Computed values

An O atom (bonded to 2 In and 1 Ga; 2.85 Å from the defect) at an O vacancy with one H 4.0 Å away (charge -1; as H on metal; the missing O was bonded to 4 In; the metals nearest to the vacant site are In at 1.7 Å, In at 1.9 Å, In at 2.0 Å, Zn at 3.7 Å and Ga at 3.8 Å) in a-InGaZnO (In:Ga:Zn = 4:1:1) was studied in r²SCAN (remark: such values missed their lab check; a learned potential made the glass; metals trap two of the electrons, and in HSE06 such forms are almost never as stable as charge +1), where its ¹⁷O C_Q equals 5.74 MHz and its EFG asymmetry parameter η equals 0.22. Within r2SCAN+rVV10, the reaction 1/2 I2(g) → I(surface) on initially unpassivated 4H-SiC(11-20) with 7.5 nm⁻² adsorbed I (1.07 nm² slab cell) (remark: this method missed its lab check on metals) is found to have a cumulative average reaction energy up to this coverage, starting from zero of -1.18 eV and an average reaction energy from 3.7 per nm² to this coverage of -0.79 eV. Within r2SCAN+rVV10//rev-vdW-DF2, the surface reaction CO₂* → CO* + O* over θ-CuAl₂(101) (Al/Cu termination) (remark: not checked against measurements) is found to have a reaction energy for separately adsorbed reactants and products of -0.88 eV. Within r2SCAN-D4/SMD//B3LYP-D4 with no outer waters, the aqueous conversion of [TiO(C2H4NO2)2(OH)]⁻ (distorted octahedral, singlet, ligand bound by 2 amine N and 2 carboxyl O) to [Ti(C2H4NO2)2(OH)3]⁻ (octahedral, singlet, ligand bound by 2 amine N and 1 carboxyl O) (balanced by liquid water; ligand, in any protonation state: glycinate) (remark: not checked against measurements) is found to have a Gibbs energy change under standard-state conditions at 25 °C of 16.6 kJ/mol. Within r2SCAN+rVV10//rev-vdW-DF2, the reaction Ru(C2H5)Cp(CO)2* → RuCp(CO)2* + C2H5* on Ru(0001) precovered with 5.0 C2H5 per nm² (slab cell with a surface area of 1.59 nm²) (remark: the same calculation in rev-vdW-DF2 missed its lab check on clean surfaces' barriers; the layer rearranges into a higher form than its reference, and a lower one may exist; the search may have missed a lower arrangement of the layer; any barrier to entering the layer is left out) is found to have an Ea,app (from the gas-phase reactant) of -0.87 eV. A C atom (bonded to 3 H and N; C-N 1.46 Å) of intact adsorbed Zr(NMe2)4 on bare monoclinic-phase ZrO₂ (-111) substrate (surface coverage 0.75 nm⁻²) was studied in PBEsol ΔSCF on r2SCAN+rVV10 geometries (remark: its lab check passed, but had no case like this; at best metastable, as a reacted form is lower), where its C 1s BE (vs. E_vac of the adsorbate-free surface, one-point calibration to experiment) equals 290.62 eV. Within rev-vdW-DF2, the elementary reaction Si₃H₈* → SiH₃SiHSiH₃* + H* on the Si-terminated (111) surface of C54-phase TiSi₂ at a preadsorbed I coverage of 5.9 nm⁻² (slab cell with a surface area of 1.36 nm²) (remark: this method missed its lab check on clean surfaces' barriers; the layer has a lower arrangement that the search missed; it binds differently on the clean surface; the clean surface's value is doubtful) is found to have a transition-state energy relative to that on the clean surface, both referenced to the gas phase of 1.39 eV. Within r2SCAN+rVV10, the reaction O-H* + O-Ta(NtBu)(NMe2)2* → (O)2Ta(NtBu)(NMe2)* + HNMe2 (later ligand exchange; following O-H* + Ta(NtBu)(NMe2)3 → O-Ta(NtBu)(NMe2)2* + HNMe2; the grafted Ta is bonded to one O of the surface) on a-SiO₂ (4.1 OH/nm²) (A_cell = 1.45 nm²) (remark: one patch of a glass that a learned potential made; so low a frequency is only rough) is found to have a saddle-point imaginary-mode frequency (lower bound) of 54 cm⁻¹. Within r2SCAN with half a core hole, an O atom (neighbours Ga at 1.87 Å (which has 4 O), Ga at 1.94 Å (3 O), In at 2.21 Å (6 O); 3.27 Å from the defect) at an O vacancy (charge 0; the missing O was bonded to 2 In and 2 Ga; nearest metals Ga at 1.5 Å, Ga at 1.7 Å, In at 2.5 Å, In at 2.7 Å and In at 3.6 Å) in amorphous In-Ga oxide (In:Ga = 3:1) (1 eV broadening, energy scale calibrated to ZnO's measured peak) (remark: such values missed their lab check; a learned potential made the glass) is found to have an O K-edge XANES onset energy at σ = 0.25 Mb of 532.06 eV, an O K-edge XAS centroid (528–548 eV) of 538.84 eV, a location of the 1st of 4 maxima in the O K-edge absorption cross-section of 534.6 eV, an O K-edge XAS peak position (peak 2 of 4) of 537.3 eV, an energy of the 3rd of 4 absorption maxima at the oxygen K edge of 540.1 eV and an oxygen K-edge absorption peak energy (4th of 4 peaks) of 544.8 eV. Within GGA-PBEsol, orthorhombic antipolar HfO₂ (space group No. 61, Pbca) containing neodymium on 6.25% of its cation sites and charge-balancing oxygen vacancies on 1.56% of its O sites (+2% biaxial strain relative to the polar phase's (111) plane, lowest-energy orientation for this phase, one Hf₃₀Nd₂O₆₃ SQS cell) (remark: not checked against measurements) is found to have a relative energy with respect to the ferroelectric Pca2_1 film of -15.6 meV per formula unit. C diffusion along the Σ13 (320)[001] symmetric tilt grain boundary in fcc Cu was studied in GGA-PBEsol (remark: the same calculation in r2SCAN missed its lab check), where its total activation energy for diffusion along [001] equals 0.79 eV, its total activation energy for diffusion along [2-30] equals 1.28 eV, its activation energy difference relative to bulk diffusion, along the easiest direction equals -0.41 eV and its activation energy in the easiest direction minus the bulk value, plus the segregation energy equals -1.14 eV. An O atom (bonded to 2 In, 1 Ga and 1 Zn at 1.91 to 2.26 Å) in a-InGaZnO (In:Ga:Zn = 2:3:1) (non-defective cell, melt-quench realization 5) was studied in LAK on r2SCAN geometries (remark: such values missed their lab check; a learned potential made the glass), where its ¹⁷O C_Q equals -2.43 MHz.